Calculated properties

Q: What does HSE06 hybrid DFT give for the Liᵢ-Ge_{Si} associate in α-quartz SiO₂ (charge 0, spin 1/2, about C1 symmetry, nucleus: Li with 4 O at 1.83 to 2.00 Å and 1 Si at 2.58 Å, part of the defect, 2.75 Å from the atom with the most spin) (remark: this charge is never the stable one)?
A: The isotropic hyperfine constant a(⁷Li) is 0.35 MHz, the anisotropic ⁷Li hyperfine constant b (A∥ = a + 2b) is 1.07 MHz, the ⁷Li quadrupolar coupling constant C_Q is -0.15 MHz and the net unpaired spin inside the atomic Voronoi polyhedron is 0.002 electrons.